Computed values

When LuPt (space group Pnma, No. 62) is calculated with the Boltzmann equation for a metal (on r2SCAN's electron-phonon coupling, with PBEsol's spin-orbit correction), the r2SCAN electron mean free path at 300 K, including any spin-orbit correction is 7.5 nm, the phonon contribution to the electrical resistivity at 300 K at the r2SCAN level, with any spin-orbit coupling (SOC) correction included is 25.40 μΩ·cm, the ρ(300 K) for 8 nm × 8 nm wire (r2SCAN, SOC-corrected where applicable) is 32.2 μΩ·cm, the Drude scattering time τ at 300 K is 13.4 fs, the resistivity along the most resistive direction divided by that along the least resistive (r²SCAN, any spin-orbit correction included) is 2.05 and the phonon-limited resistivity at 300 K along the most conductive direction (r2SCAN, with any spin-orbit correction) is 18.64 μΩ·cm.
When TaPd9Sn2 (space group P4/mmm) is calculated with the Boltzmann equation for a metal (on r2SCAN's electron-phonon coupling, with PBEsol's spin-orbit correction), the r2SCAN electron mean free path at 300 K, including any spin-orbit correction is 10.1 nm, the phonon contribution to the electrical resistivity at 300 K is 40.19 μΩ·cm, the ρ(300 K) for 8 nm × 8 nm wire (r2SCAN, SOC-corrected where applicable) is 59.5 μΩ·cm, the Drude momentum relaxation time of electrons at 300 K in r2SCAN, with any spin-orbit coupling correction included is 27.5 fs, the resistivity along the most resistive direction divided by that along the least resistive (r²SCAN, any spin-orbit correction included) is 3.33 and the phonon-limited resistivity at 300 K along the most conductive direction (r2SCAN, with any spin-orbit correction) is 30.82 μΩ·cm.
We ran the Boltzmann equation for a metal (on r2SCAN's electron-phonon coupling, with PBEsol's spin-orbit correction) on AgSbTe (space group C2/m) and found that its r2SCAN electron mean free path at 300 K, including any spin-orbit correction is 7.0 nm, its phonon contribution to the electrical resistivity at 300 K at the r2SCAN level, with any spin-orbit coupling (SOC) correction included is 120.42 μΩ·cm, its ρ(300 K) for 8 nm × 8 nm wire (r2SCAN, SOC-corrected where applicable) is 167.6 μΩ·cm, its Drude momentum relaxation time of electrons at 300 K in r2SCAN, with any spin-orbit coupling correction included is 12.4 fs, its electrical resistivity anisotropy ratio (max/min) is 4.35 and its electrical resistivity due to phonon scattering at 300 K along the least resistive direction is 63.95 μΩ·cm.
When AuGeTe (space group Pmn2_1, No. 31) is calculated with the Boltzmann equation for a metal (on r2SCAN's electron-phonon coupling, with PBEsol's spin-orbit correction), the r2SCAN electron mean free path at 300 K, including any spin-orbit correction is 6.5 nm, the phonon contribution to the electrical resistivity at 300 K at the r2SCAN level, with any spin-orbit coupling (SOC) correction included is 42.06 μΩ·cm, the ρ(300 K) for 8 nm × 8 nm wire (r2SCAN, SOC-corrected where applicable) is 33.8 μΩ·cm, the Drude momentum relaxation time of electrons at 300 K in r2SCAN, with any spin-orbit coupling correction included is 9.4 fs, the electrical resistivity anisotropy ratio (max/min) is 23.40 and the electrical resistivity due to phonon scattering at 300 K along the least resistive direction is 22.92 μΩ·cm.
We ran phonons alone in r2SCAN, at 300 K on CrB-type NbB (space group Cmcm) and found that its r2SCAN electron mean free path at 300 K, including any spin-orbit correction is 16.2 nm and its phonon contribution to the electrical resistivity at 300 K at the r2SCAN level, with any spin-orbit coupling (SOC) correction included is 9.65 μΩ·cm.
When La2Mg3Al (space group R-3m, No. 166) is calculated with phonons alone in r2SCAN, at 300 K, the r2SCAN electron mean free path at 300 K, including any spin-orbit correction is 4.7 nm and the phonon contribution to the electrical resistivity at 300 K is 39.41 μΩ·cm.
When HfAg (space group P4/nmm, No. 129) is calculated with the Boltzmann equation for a metal (on r2SCAN's electron-phonon coupling, with PBEsol's spin-orbit correction), the r2SCAN electron mean free path at 300 K, including any spin-orbit correction is 8.2 nm, the phonon contribution to the electrical resistivity at 300 K at the r2SCAN level, with any spin-orbit coupling (SOC) correction included is 17.62 μΩ·cm, the ρ(300 K) for 8 nm × 8 nm wire (r2SCAN, SOC-corrected where applicable) is 29.6 μΩ·cm, the Drude momentum relaxation time of electrons at 300 K in r2SCAN, with any spin-orbit coupling correction included is 14.7 fs, the resistivity along the most resistive direction divided by that along the least resistive (r²SCAN, any spin-orbit correction included) is 1.51 and the phonon-limited resistivity at 300 K along the most conductive direction (r2SCAN, with any spin-orbit correction) is 15.65 μΩ·cm.
When Y3CBi (space group Cmmm, No. 65) is calculated with the Boltzmann equation for a metal (on r2SCAN's electron-phonon coupling, with PBEsol's spin-orbit correction), the r2SCAN electron mean free path at 300 K, including any spin-orbit correction is 4.4 nm, the phonon contribution to the electrical resistivity at 300 K at the r2SCAN level, with any spin-orbit coupling (SOC) correction included is 61.65 μΩ·cm, the ρ(300 K) for 8 nm × 8 nm wire (r2SCAN, SOC-corrected where applicable) is 74.7 μΩ·cm, the Drude momentum relaxation time of electrons at 300 K in r2SCAN, with any spin-orbit coupling correction included is 10.9 fs, the electrical resistivity anisotropy ratio (max/min) is 1.66 and the electrical resistivity due to phonon scattering at 300 K along the least resistive direction is 52.84 μΩ·cm.